hexagonal Eu2PdSi3 (P6/mmm, No. 191) by r2SCAN meta-GGA → shear modulus 53 GPa, Young's modulus E 128 GPa
V2OsB2 (P4/mbm) by r2SCAN meta-GGA → shear modulus 210 GPa, Young's modulus E 517 GPa